DFT results

When the reaction OH* + MeSO3H → O3SMe* + H2O (surface group's replacement) on anatase TiO2(001) with a terminal hydroxyl coverage of 4.7 OH/nm² (surface supercell of 1.28 nm²) is calculated with r2SCAN+rVV10 (remark: the saddle covers only a later part of the step), the zero-point contribution to the forward activation energy, from the start of the path is 0.00 eV and the zero-point vibrational energy (ZPVE) correction to the TS energy, relative to the separated reactants is 0.09 eV.

When the reaction O-H* + (O)2Si(OEt)2* → (O)3Si(OEt)* + EtOH (later ligand exchange; following O-H* + Si(OEt)4 → O-Si(OEt)3* + EtOH and then O-H* + O-Si(OEt)3* → (O)2Si(OEt)2* + EtOH; the grafted Si is bonded to two O of the surface) on hydroxylated α-Al2O3(0001), with 15.3 bridging OH per nm² (simulation cell of area 1.37 nm²) is calculated with r2SCAN+rVV10, the ZPE correction to the activation barrier is -0.13 eV and the ZPVE correction to the reaction energy to the separated products is -0.08 eV.

We ran r2SCAN+rVV10 on the reaction SiCl3* → SiCl2* + Cl* (decomposition of an adsorbed fragment; the group's Cl moves to a surface Ge atom that is two bonds from its site, and its Si atom bonds to a surface Ge atom that is two bonds from its site) at the two atoms of one dimer (Ge-SiCl3 and Ge-Cl) on otherwise unpassivated Ge(001)-(2×1) (surface supercell of 2.56 nm²) (remark: the saddle may be that of another motion) and found that its zero-point energy correction to the activation energy is -0.02 eV.

When the reaction O-SiMe(OMe)2* + H2O → O-SiMe(OH)(OMe)* + MeOH (co-reactant's ligand exchange; following O-H* + SiMe(OMe)3 → O-SiMe(OMe)2* + MeOH; the grafted Si is bonded to one O of the surface) on α-cristobalite SiO2(101) with a single-silanol density of 4.9 nm⁻² (simulation cell of area 1.63 nm²) is calculated with r2SCAN+rVV10, the ZPE(TS) − ZPE(adsorbed reactants) is -0.08 eV, the ZPE contribution to the barrier height measured from the separated reactants is 0.04 eV, the zero-point energy correction to the adsorption energy before reaction is 0.12 eV and the zero-point energy correction to the reaction energy (separated reactants to separated products) is 0.05 eV.

We ran r2SCAN+rVV10 on the reaction Si-H* + Cu(hfac)2 → Si-Cu(hfac)* + Hhfac (ligand exchange on a hydrogen-ended surface) on Si(100)-(2×1):H, one H per surface dimer atom (surface supercell of 1.18 nm²) (remark: crowded by its periodic images) and found that its difference in zero-point energy between the transition state and the adsorbed state is -0.10 eV and its zero-point vibrational energy (ZPVE) correction to the TS energy, relative to the separated reactants is -0.10 eV.

We ran r2SCAN+rVV10 on the reaction AsH3(g) + CH3* → AsH2* + CH4(g) (exchange with a surface group; the molecule's H atom bonds to the surface group's C atom, and the rest of the molecule stays on the surface) at a surface In atom on otherwise clean InP(111)A (2×2) (H on an adjacent P, 1.80 nm² surface cell) and found that its difference in zero-point energy between the transition state and the adsorbed state is -0.06 eV, its zero-point vibrational energy (ZPVE) correction to the TS energy, relative to the separated reactants is -0.02 eV, its zero-point energy correction to the adsorption energy before reaction is 0.04 eV and its zero-point energy correction to the reaction energy from the separated reactants to the separated products is 0.08 eV.